trigonal In₆N₂P₃As (P3m1) was studied in PET-MAD-S 1.6 (machine-learned potential) (remark: without LO-TO splitting), where its highest phonon wavenumber at q = 0 (without LO–TO splitting) equals 537 cm-1.
Within DFT-r2SCAN, PbNi2Sn2O7 (I4/mmm) (remark: not the ground state; without LO-TO splitting) is found to have a highest phonon wavenumber at q = 0 (without LO–TO splitting) of 784 cm-1.
monoclinic Cs₂Cd₂SPo₂ (C2/m) (uniaxially strained by +1% along [001]) was studied in DFT-PBEsol (remark: without LO-TO splitting), where its highest phonon wavenumber at q = 0 (without LO–TO splitting) equals 314 cm-1.
Within DFT-HSE06, Mg2Y3Lu (P4/mmm) (remark: without LO-TO splitting) is found to have a highest phonon wavenumber at q = 0 (without LO–TO splitting) of 220 cm-1.